K2Na3H5 (C2/m) by r2SCAN => volume 17.3 Å³ per atom
Nb2Ni (P6_3/mmc, No. 194) by MS2 => density of states within about 0.2 eV of the Fermi level 1.324 states/eV per atom
Sr2PdCu (R3m, No. 160), -1% equibiaxial strain in (11-20) by PBEsol => lowest optical phonon at the zone centre (negative if imaginary) 74.95 cm⁻¹
SrAu2 (Fd-3m, No. 227) by MS-PBEl => formation energy -0.60 eV per atom
BeAl2SiN4 (I-42m, No. 121) by MS2 => volume 9.4 Å³ per atom
MgScIrPb (F-43m, No. 216) by r2SCAN => density 10.49 g/cm³, mean distance to the nearest neighbour 2.888 Å, lattice constant a 6.669 Å, mean distance from the Pb site to its 8 nearest neighbours 2.888 Å
CuNbO3 (C2/m, No. 12), +3% equibiaxial strain in (100) by PBEsol => lowest optical phonon at the zone centre (negative if imaginary) 39.35 cm⁻¹
Ti2FeIr2NiAl2 (P-4m2, No. 115) by PBEsol+DMFT => largest lasting moment of a d shell in the paramagnet 0.404 μB, largest instantaneous moment of a d shell 1.696 μB, mass enhancement of the quasiparticles 1.375